Relaxed structures from a DFT study of a free-standing (110) film of 6 cation layers cut from rutile (P42/mnm) GeO2; 2×1 cell, bare, doped with 1 Si for Ge per 36 Å² cell

They can include metastable forms, forms that only their symmetry keeps from distorting, and reference structures, such as a clean host or a free molecule. Many lattices were held, and may come from another functional. Learned potentials proposed many of the starting structures, and made any amorphous part.

A film (23 Ge, 48 O and 1 Si atoms), relaxed in r2SCAN+rVV10:
72
Lattice="5.7493 0 0 0 6.2284 0 0 0 32.1" pbc="T T F"
O 0.001 3.111 6.995
O 2.875 3.111 6.995
O 1.437 1.152 8.134
O 4.312 1.152 8.134
Ge 1.438 3.109 8.067
Ge 4.312 3.109 8.067
O 1.437 5.067 8.137
O 4.312 5.067 8.137
Ge 0 6.224 8.419
Ge 2.874 6.224 8.419
O 2.873 3.108 9.44
O 5.748 3.108 9.44
O 2.873 6.226 10.22
O 5.747 6.226 10.22
Ge 2.872 3.111 11.298
Ge 5.747 3.111 11.298
O 1.435 1.886 11.381
O 4.309 1.886 11.381
O 1.435 4.336 11.377
O 4.309 4.336 11.377
Ge 1.435 6.225 11.463
Ge 4.309 6.225 11.463
O 2.871 6.225 12.632
O 5.746 6.225 12.632
O 2.87 3.116 13.252
O 5.745 3.116 13.252
Ge 2.87 0.002 14.547
Ge 5.744 0.002 14.547
O 1.432 1.21 14.505
O 4.307 1.21 14.505
Ge 1.432 3.115 14.454
Ge 4.307 3.115 14.454
O 1.432 5.022 14.511
O 4.306 5.022 14.511
O 2.868 3.115 15.677
O 5.743 3.115 15.676
O 2.866 0.01 16.429
O 5.741 0.01 16.429
O 1.426 1.916 17.603
O 4.303 1.916 17.603
Ge 2.865 3.123 17.562
Ge 5.74 3.123 17.56
O 1.426 4.332 17.595
O 4.303 4.332 17.595
Ge 1.427 0.009 17.651
Ge 4.302 0.009 17.651
O 2.863 0.009 18.852
O 5.738 0.009 18.851
O 2.862 3.135 19.475
O 5.736 3.135 19.485
Ge 1.423 3.134 20.65
Ge 4.299 3.134 20.65
O 1.421 1.246 20.717
O 4.299 1.246 20.716
O 1.421 5.022 20.726
O 4.299 5.022 20.726
Ge 2.861 0.02 20.802
Ge 5.735 0.02 20.798
O 2.859 3.133 21.882
O 5.733 3.135 21.924
O 5.733 0.032 22.646
O 2.858 0.031 22.653
Si 5.731 3.145 23.609
Ge 2.857 3.145 23.681
O 1.339 2.021 23.917
O 4.374 2.021 23.917
O 1.339 4.271 23.91
O 4.374 4.271 23.91
Ge 1.402 0.032 24.015
Ge 4.309 0.031 24.016
O 2.855 0.031 25.071
O 5.73 0.031 25.105

A film (23 Ge, 48 O and 1 Si atoms), relaxed in r2SCAN+rVV10:
72
Lattice="5.7493 0 0 0 6.2284 0 0 0 32" pbc="T T F"
O 0.005 3.126 6.981
O 2.88 3.126 6.981
O 1.442 1.167 8.124
O 4.317 1.167 8.125
Ge 1.443 3.125 8.053
Ge 4.317 3.125 8.053
O 1.442 5.082 8.125
O 4.317 5.082 8.126
Ge 0.005 0.01 8.411
Ge 2.879 0.01 8.411
O 0.005 3.124 9.426
O 2.879 3.124 9.426
O 0.004 0.009 10.212
O 2.879 0.009 10.212
Ge 0.004 3.123 11.284
Ge 2.878 3.123 11.284
O 1.441 1.899 11.368
O 4.316 1.899 11.368
O 1.441 4.347 11.368
O 4.316 4.347 11.368
Ge 1.441 0.009 11.456
Ge 4.316 0.009 11.456
O 0.004 0.009 12.626
O 2.879 0.009 12.626
O 0.005 3.122 13.243
O 2.879 3.122 13.243
Ge 1.442 3.12 14.445
Ge 4.317 3.12 14.445
Ge 0.004 0.006 14.546
Ge 2.879 0.007 14.546
O 1.442 1.215 14.505
O 4.317 1.215 14.504
O 1.442 5.027 14.505
O 4.317 5.027 14.503
O 0.004 3.121 15.67
O 2.88 3.121 15.67
O 0.004 0.007 16.43
O 2.881 0.007 16.43
O 1.443 1.913 17.593
O 4.317 1.913 17.599
Ge 0.006 3.121 17.554
Ge 2.879 3.121 17.554
O 1.443 4.329 17.592
O 4.317 4.329 17.598
Ge 1.443 0.006 17.652
Ge 4.317 0.006 17.658
O 0.01 0.007 18.857
O 2.876 0.007 18.857
O 0.012 3.123 19.472
O 2.874 3.123 19.472
Ge 1.443 3.122 20.646
Ge 4.318 3.122 20.636
O 4.318 1.237 20.708
O 4.318 5.007 20.709
Ge 0 0.008 20.817
Ge 2.887 0.008 20.817
O 1.443 1.228 20.756
O 1.443 5.017 20.757
O 0.006 3.123 21.885
O 2.882 3.123 21.885
O 2.95 0.009 22.677
O 5.688 0.01 22.677
Ge 2.892 3.124 23.685
Ge 5.747 3.123 23.684
O 4.32 1.937 23.95
O 4.32 4.31 23.95
Si 4.32 0.01 23.977
O 1.445 1.964 23.979
O 1.445 4.283 23.978
Ge 1.446 0.009 24.058
O 2.975 0.009 25.019
O 5.666 0.009 25.019

A film (23 Ge, 48 O and 1 Si atoms), relaxed in r2SCAN+rVV10:
72
Lattice="5.7493 0 0 0 6.2284 0 0 0 32.1" pbc="T T F"
O 2.872 3.107 7.006
O 5.747 3.107 7.006
O 1.435 1.151 8.146
O 4.309 1.151 8.147
Ge 1.435 3.109 8.078
Ge 4.309 3.109 8.078
O 1.435 5.066 8.145
O 4.309 5.066 8.146
Ge 2.872 6.223 8.43
Ge 5.747 6.223 8.43
O 2.872 3.107 9.452
O 5.747 3.107 9.452
O 2.872 6.22 10.231
O 5.748 6.22 10.231
Ge 2.873 3.107 11.311
Ge 5.747 3.107 11.311
O 1.435 1.882 11.393
O 4.31 1.882 11.391
O 1.435 4.331 11.394
O 4.31 4.331 11.392
Ge 1.435 6.221 11.475
Ge 4.31 6.221 11.474
O 2.874 6.22 12.644
O 5.747 6.22 12.644
O 2.875 3.106 13.269
O 5.746 3.106 13.269
O 1.436 1.201 14.519
O 4.31 1.2 14.526
Ge 1.436 3.107 14.47
Ge 4.31 3.107 14.476
O 1.436 5.013 14.519
O 4.311 5.014 14.526
Ge 0 6.221 14.558
Ge 2.872 6.221 14.558
O 0.004 3.107 15.699
O 2.867 3.107 15.699
O 0.006 6.221 16.443
O 2.866 6.221 16.443
O 4.31 1.894 17.593
Ge 2.88 3.107 17.591
Ge 5.741 3.107 17.591
O 4.31 4.32 17.594
O 1.436 1.904 17.651
O 1.436 4.31 17.652
Ge 1.436 6.222 17.67
Ge 4.31 6.222 17.656
O 2.878 6.221 18.862
O 5.742 6.221 18.862
O 2.95 3.105 19.514
O 5.671 3.105 19.514
Ge 1.436 3.105 20.624
Si 4.311 3.105 20.65
O 1.436 1.221 20.724
O 4.31 1.26 20.717
O 4.31 4.95 20.716
O 1.436 4.988 20.723
Ge 2.888 6.219 20.8
Ge 5.733 6.219 20.8
O 2.945 3.105 21.836
O 5.676 3.105 21.836
O 2.881 6.218 22.651
O 5.74 6.218 22.651
Ge 2.883 3.104 23.639
Ge 5.739 3.104 23.639
O 1.436 1.949 23.901
O 1.436 4.259 23.901
O 4.311 1.946 23.961
O 4.311 4.262 23.962
Ge 1.436 6.218 24.014
Ge 4.311 6.218 24.029
O 0.006 6.217 25.094
O 2.867 6.217 25.094

A film (23 Ge, 48 O and 1 Si atoms), relaxed in r2SCAN+rVV10:
72
Lattice="5.7493 0 0 0 6.2284 0 0 0 32.1" pbc="T T F"
O 2.861 3.122 7.018
O 5.736 3.122 7.018
Ge 1.424 3.121 8.09
Ge 4.299 3.121 8.09
O 1.425 1.164 8.165
O 4.3 1.164 8.165
O 1.425 5.078 8.167
O 4.3 5.078 8.167
Ge 2.863 0.007 8.452
Ge 5.737 0.007 8.452
O 2.862 3.121 9.464
O 5.737 3.121 9.464
O 2.863 0.008 10.253
O 5.738 0.008 10.253
Ge 2.863 3.121 11.32
Ge 5.738 3.121 11.32
O 1.426 1.897 11.407
O 4.3 1.897 11.407
O 1.426 4.346 11.406
O 4.301 4.346 11.406
Ge 1.426 0.007 11.498
Ge 4.301 0.007 11.499
O 2.863 0.007 12.668
O 5.738 0.007 12.669
O 2.862 3.123 13.28
O 5.737 3.123 13.28
O 1.426 1.215 14.545
O 4.299 1.215 14.545
Ge 1.425 3.121 14.481
Ge 4.299 3.121 14.481
O 1.426 5.029 14.548
O 4.299 5.029 14.548
Ge 2.862 0.008 14.589
Ge 5.737 0.008 14.594
O 2.861 3.122 15.705
O 5.736 3.122 15.705
O 2.861 0.013 16.479
O 5.736 0.013 16.476
O 1.423 1.917 17.633
O 4.299 1.917 17.633
Ge 2.861 3.126 17.584
Ge 5.736 3.126 17.586
O 1.423 4.336 17.626
O 4.299 4.336 17.626
Ge 1.43 0.011 17.703
Ge 4.291 0.012 17.703
O 2.86 0.012 18.929
O 5.734 0.012 18.892
O 2.859 3.136 19.485
O 5.733 3.135 19.504
O 1.484 1.213 20.739
O 4.232 1.213 20.739
Ge 1.434 3.134 20.66
Ge 4.283 3.134 20.66
O 1.484 5.057 20.747
O 4.232 5.057 20.748
Si 2.858 0.021 20.823
Ge 5.733 0.021 20.81
O 2.857 3.133 21.902
O 5.732 3.133 21.887
O 2.857 0.03 22.59
O 5.732 0.032 22.653
Ge 2.857 3.144 23.695
Ge 5.731 3.143 23.691
Ge 1.419 0.03 24.005
Ge 4.293 0.03 24.004
O 1.419 1.988 23.974
O 4.294 1.988 23.974
O 1.419 4.302 23.963
O 4.294 4.301 23.963
O 2.856 0.028 25.069
O 5.731 0.028 25.082

A film (23 Ge, 48 O and 1 Si atoms), relaxed in r2SCAN+rVV10:
72
Lattice="5.7493 0 0 0 6.2284 0 0 0 32.1" pbc="T T F"
O 2.859 3.093 7.012
O 5.734 3.093 7.013
Ge 1.422 3.091 8.084
Ge 4.296 3.091 8.084
O 1.423 1.133 8.164
O 4.297 1.133 8.164
O 1.423 5.047 8.173
O 4.296 5.047 8.173
Ge 2.86 6.205 8.456
Ge 5.735 6.205 8.459
O 2.861 3.089 9.457
O 5.736 3.089 9.456
O 2.861 6.211 10.261
O 5.736 6.211 10.257
Ge 2.862 3.096 11.31
Ge 5.737 3.096 11.31
O 1.425 1.87 11.401
O 4.299 1.87 11.401
O 1.425 4.322 11.395
O 4.299 4.322 11.395
Ge 1.432 6.21 11.504
Ge 4.292 6.21 11.504
O 2.862 6.21 12.702
O 5.737 6.209 12.659
O 2.862 3.102 13.248
O 5.737 3.102 13.265
O 1.49 1.163 14.509
O 4.236 1.164 14.509
Ge 1.438 3.103 14.453
Ge 4.288 3.103 14.452
O 1.49 5.04 14.513
O 4.236 5.04 14.513
Si 2.863 6.216 14.548
Ge 5.738 6.217 14.546
O 2.863 3.101 15.676
O 5.738 3.102 15.661
O 2.864 6.219 16.355
O 5.739 6.22 16.409
Ge 2.865 3.106 17.545
Ge 5.74 3.106 17.545
O 1.427 1.896 17.579
O 4.302 1.896 17.58
O 1.427 4.314 17.577
O 4.302 4.314 17.578
Ge 1.433 6.221 17.614
Ge 4.296 6.22 17.615
O 2.864 6.219 18.814
O 5.739 6.219 18.824
O 2.865 3.106 19.455
O 5.739 3.106 19.455
Ge 1.428 3.106 20.623
Ge 4.302 3.106 20.623
O 1.429 1.216 20.701
O 4.3 1.216 20.701
O 1.429 4.995 20.702
O 4.3 4.995 20.702
Ge 2.865 6.22 20.786
Ge 5.74 6.22 20.777
O 2.864 3.104 21.866
O 5.739 3.104 21.865
O 2.864 6.22 22.643
O 5.739 6.221 22.64
Ge 2.864 3.106 23.667
Ge 5.739 3.106 23.667
O 1.427 4.263 23.949
O 4.301 4.263 23.949
O 1.427 1.949 23.95
O 4.301 1.949 23.95
Ge 1.426 6.221 24.016
Ge 4.301 6.221 24.016
O 2.864 6.22 25.088
O 5.738 6.22 25.087

A film (23 Ge, 48 O and 1 Si atoms), relaxed in r2SCAN+rVV10:
72
Lattice="5.7493 0 0 0 6.2284 0 0 0 32.1" pbc="T T F"
O 2.869 3.117 7.008
O 5.746 3.117 7.008
O 1.433 1.155 8.142
O 4.308 1.155 8.132
Ge 1.433 3.114 8.082
Ge 4.307 3.114 8.08
O 4.308 5.07 8.143
O 1.433 5.07 8.152
Ge 2.872 0 8.424
Ge 5.744 0 8.424
O 2.878 3.11 9.455
O 5.738 3.11 9.455
O 2.879 0.004 10.224
O 5.736 0.004 10.224
Ge 0.002 3.115 11.318
Ge 2.865 3.116 11.318
O 1.433 1.886 11.369
O 4.308 1.897 11.427
O 1.433 4.345 11.362
O 4.308 4.334 11.421
Ge 1.433 0.001 11.459
Ge 4.308 0.002 11.474
O 0.002 -0.001 12.632
O 2.864 -0.001 12.632
O 0.071 3.12 13.286
O 2.795 3.121 13.286
Si 1.433 3.118 14.449
Ge 4.308 3.118 14.434
Ge 0.009 0.005 14.539
Ge 2.857 0.005 14.538
O 4.308 1.217 14.495
O 1.433 1.254 14.492
O 1.433 4.985 14.499
O 4.308 5.021 14.502
O 0.066 3.118 15.622
O 2.8 3.118 15.622
O 0.002 0.017 16.413
O 2.865 0.017 16.413
O 4.308 1.926 17.541
Ge 0.003 3.129 17.511
Ge 2.865 3.129 17.511
O 4.309 4.333 17.528
Ge 1.434 0.015 17.641
Ge 4.309 0.014 17.628
O 1.434 1.918 17.592
O 1.434 4.341 17.578
O 2.878 0.015 18.833
O 5.74 0.015 18.833
O 2.876 3.149 19.438
O 5.741 3.149 19.438
Ge 1.434 3.148 20.605
Ge 4.309 3.148 20.612
O 1.434 1.257 20.692
O 4.309 1.258 20.698
O 1.434 5.038 20.708
O 4.309 5.037 20.715
Ge 2.872 0.034 20.791
Ge 5.746 0.034 20.791
O 2.87 3.146 21.855
O 5.748 3.146 21.855
O 2.87 0.048 22.647
O 5.747 0.048 22.646
Ge 2.871 3.159 23.655
Ge 5.746 3.159 23.655
O 1.434 2.004 23.949
O 4.309 2.004 23.948
O 1.434 4.317 23.938
O 4.309 4.317 23.936
Ge 1.434 0.046 24.019
Ge 4.309 0.046 24.019
O 2.872 0.044 25.092
O 5.746 0.044 25.092
